C36 Laves phase HfZn2 was studied in r2SCAN (remark: without LO-TO splitting), where its top optical phonon equals 273 cm⁻¹.
Within r2SCAN, AgLaOSe (space group P4/nmm, tetragonal) (remark: without LO-TO splitting) is found to have a top optical phonon of 436 cm⁻¹.
MgMnO3 ilmenite was studied in r²SCAN+U (remark: without LO-TO splitting), where its top optical phonon equals 689 cm⁻¹.
CrCu2Se4 (space group P-42m, tetragonal) was studied in r²SCAN+rVV10 (remark: without LO-TO splitting), where its top optical phonon equals 378 cm⁻¹.
Ba2SSe (space group I41/amd, tetragonal) was studied in r²SCAN+rVV10 (remark: without LO-TO splitting), where its top optical phonon equals 190 cm⁻¹.
Within r2SCAN, Ba2CuF6 (space group Cmce, orthorhombic) (remark: without LO-TO splitting) is found to have a top optical phonon of 524 cm⁻¹.
C2O4Sn (space group C2/c, monoclinic) was studied in r²SCAN+rVV10 (remark: without LO-TO splitting), where its top optical phonon equals 1653 cm⁻¹.
Within r²SCAN+rVV10, SeTe2 (space group P63mc, hexagonal) (remark: without LO-TO splitting) is found to have a top optical phonon of 203 cm⁻¹.
CaGeO5Zr (space group C2/c, monoclinic) was studied in r2SCAN (remark: has imaginary modes; without LO-TO splitting), where its top optical phonon equals 857 cm⁻¹.
NbSb3(PO4)6 (space group R3) was studied in r2SCAN (remark: without LO-TO splitting), where its top optical phonon equals 1241 cm⁻¹.
GaInS3 (space group Cmc21, orthorhombic) was studied in r²SCAN+rVV10 (remark: without LO-TO splitting), where its top optical phonon equals 392 cm⁻¹.
NbO6Sr2Y (space group C2/m, monoclinic) was studied in r2SCAN (remark: has imaginary modes; without LO-TO splitting), where its top optical phonon equals 792 cm⁻¹.
MnCrAsO6 (space group P42nm) was studied in r²SCAN+U (remark: without LO-TO splitting), where its top optical phonon equals 823 cm⁻¹.
Within r²SCAN+rVV10, Br9Cs3Tb2 (space group R-3c, rhombohedral) (remark: without LO-TO splitting) is found to have a top optical phonon of 198 cm⁻¹.
Within r²SCAN+rVV10, Sb2Se (space group P-3m1, trigonal) (remark: without LO-TO splitting) is found to have a top optical phonon of 190 cm⁻¹.
Within r²SCAN+U, Mn4O13Sr7 (space group P21/c, monoclinic) (remark: without LO-TO splitting) is found to have a top optical phonon of 754 cm⁻¹.